First-principles data

Task: estimate the GGA-PBEsol result for orthorhombic hafnium disilicide (space group Cmcm) (C49 structure with c < a < b, shearing of (010) planes toward [100], other stresses fully relaxed) (remark: not checked against measurements).
Answer: engineering shear strain at peak shear stress 19.4 %

Task: estimate the GGA-PBEsol result for HfO2 (space group Pca21) (polar orthorhombic structure, axes b < c < a, in shear on (110) along [001], other stresses relaxed) (remark: not checked against measurements; the functionals may not fail in the same way).
Answer: engineering shear strain at peak shear stress 9.6 %

Q: What does GGA-PBEsol give for PtAl2 (space group Fm-3m) (fluorite-type structure, in shear on (110) along [1-10], other stresses relaxed) (remark: not checked against measurements; in r2SCAN an instability sets in before the peak; the crystal gives way abruptly)?
A: The engineering shear strain at peak shear stress is 42.9 %.

Q: What does GGA-PBEsol give for hexagonal molybdenum monophosphide (space group P-6m2) (WC-type phase, under pure shear stress on (10-10) along [-12-10]) (remark: not checked against measurements)?
A: The engineering shear strain at peak shear stress is 19.6 %.

Q: What does GGA-PBEsol give for tetragonal barium metatitanate (space group P4mm) (tetragonal perovskite, shear loading on (010) toward [101] with all other stresses fully relaxed) (remark: not checked against measurements; in r2SCAN the structure is unstable, or nearly so, even before it's strained; the structure may change to another form before the highest stress; the functionals may not fail in the same way; earlier instabilities weren't tested)?
A: The engineering shear strain at peak shear stress is 15.8 %.

Task: estimate the r²SCAN result for orthorhombic titanium disilicide (space group Cmcm) (C49-type, a < c < b, sheared along [001] on (010), with the other five stress components relaxed) (remark: not checked against measurements).
Answer: engineering shear strain at peak shear stress 18.5 %

Q: What does RPBE give for rhombohedral germanium(II) telluride (space group R3m) (polar rhombohedral structure, shear on the (0001) plane along [-12-10], other stress components relaxed) (remark: not checked against measurements; the functionals may not fail in the same way; the crystal gives way abruptly)?
A: The engineering shear strain at peak shear stress is 7.0 %.

Task: estimate the r²SCAN result for cubic elemental ruthenium (space group Fm-3m) (fully relaxed (111)[11-2] shear deformation) (remark: not checked against measurements; in r2SCAN an instability sets in before the peak).
Answer: engineering shear strain at peak shear stress 21 %